{"formula": "IrNi2InB", "sg": "P2/m", "case": "boron-site carbon (C_B), 1 in 6", "xc": "PBEsol", "density of states within about 0.4 eV of the Fermi level [states/eV per atom]": 0.488}
{"formula": "Li6Nb2PO6", "sg": "P1", "case": "middle pair", "xc": "SevenNet-l3i5 (machine-learned potential)", "interaction energy of the pair (negative for attraction) [eV]": 0.208}
{"formula": "In3P2As", "sg": "Cc", "case": "(010) surface plane, 12.6 Å film", "xc": "LDA", "remark": "doubtful: it includes the strain energy of another functional's geometry", "surface energy [J/m²]": 0.7}
{"formula": "La3Ta2N6", "sg": "I4/mmm", "xc": "HSE06", "remark": "doubtful: it includes the strain energy of another functional's geometry", "formation energy [eV per atom]": -1.5}
{"formula": "Cu2AsSe2S", "sg": "Cmc2_1", "case": "(010) surface plane, 7.3 Å film", "xc": "r2SCAN", "mean distance to the nearest neighbour [Å]": 2.256, "distance between the film's outermost nuclei [Å]": 4.983, "shortest distance between two atoms [Å]": 2.191}
{"formula": "YRh4Ga6", "sg": "P-6m2", "case": "rhodium-site copper (Cu_Rh) (9-fold site), 1 in 12", "xc": "PET-OMat-S (machine-learned potential)", "substitution energy [eV]": 1.1}
{"formula": "Cu7Al3", "sg": "C2/m", "case": "(100) surface plane, 19.2 Å film", "xc": "LDA", "work function [eV]": 4.4}
{"formula": "MgBeGe2P4", "sg": "C2", "xc": "WC", "remark": "doubtful: it includes the strain energy of another functional's geometry", "energy of mixing from MgGeP2 and BeGeP2 in the I-42d structure [meV/atom]": 45.92}